At the r²SCAN level, an O atom (bonded to 1 In, 1 Ga and 1 Zn; 2.57 Å from the defect) at an O vacancy holding one H (charge -1; as H on metal; the missing O was bonded to 2 In and 2 Zn; nearest metals In at 1.7 Å, Zn at 1.9 Å, In at 2.1 Å, Zn at 2.4 Å and Ga at 3.4 Å) in a-InGaZnO4 (cooling rate 3 K/ps) (remark: not checked against measurements; a learned potential made the glass; it may ionize in a larger cell; metals trap two of the electrons, and in HSE06 such forms are almost never as stable as charge +1; without the cell's charged background, about 0.2 eV higher per unit of positive charge; with the core hole its sign may differ) shows an initial-state ΔBE(O 1s) vs. the O mean in the defect-free film of -0.29 eV and an initial-state oxygen 1s core-electron binding energy minus that of the same atom without the defect of 0.00 eV.

According to r²SCAN, an O atom (bonded to 2 In and 2 Ga; 3.85 Å from the defect) at interstitial H (charge +1; as a hydroxyl; nearest metals Ga at 2.4 Å, Ga at 2.5 Å, In at 2.7 Å, Ga at 2.9 Å and Ga at 3.0 Å) in amorphous In-Ga-Zn-O (In:Ga:Zn = 2:3:1) (remark: not checked against measurements; a learned potential made the glass; without the cell's charged background, about 0.2 eV higher per unit of positive charge; with the core hole its sign may differ) has an initial-state ΔBE(O 1s) vs. the O mean in the defect-free film of 0.44 eV and an initial-state oxygen 1s core-electron binding energy minus that of the same atom without the defect of 0.21 eV.

At the r²SCAN level, an O atom (bonded to 3 In; 3.32 Å from the defect) at an O vacancy (charge +2; the missing O was bonded to 2 In and 2 Zn; nearest metals Zn at 2.2 Å, In at 2.3 Å, In at 2.5 Å, Zn at 2.5 Å and In at 3.4 Å) in amorphous In-Ga-Zn-O (In:Ga:Zn = 10:1:1) (remark: not checked against measurements; a learned potential made the glass; without the cell's charged background, about 0.2 eV higher per unit of positive charge; with the core hole its sign may differ) shows an initial-state ΔBE(O 1s) vs. the O mean in the defect-free film of -0.24 eV and an initial-state oxygen 1s core-electron binding energy minus that of the same atom without the defect of 0.16 eV.

At the r²SCAN level, an O atom (bonded to 3 Ga; 2.63 Å from the defect) at interstitial H (charge -1; as H on metal; nearest metals Ga at 1.5 Å, Zn at 2.1 Å, Ga at 2.7 Å, Zn at 2.9 Å and Ga at 3.1 Å) in amorphous Ga-Zn oxide (Ga:Zn = 1:1) (remark: not checked against measurements; a learned potential made the glass; usually not the lowest form at this charge; without the cell's charged background, about 0.2 eV higher per unit of positive charge; with the core hole its sign may differ) shows an initial-state ΔBE(O 1s) vs. the O mean in the defect-free film of -0.35 eV and an initial-state oxygen 1s core-electron binding energy minus that of the same atom without the defect of -0.67 eV.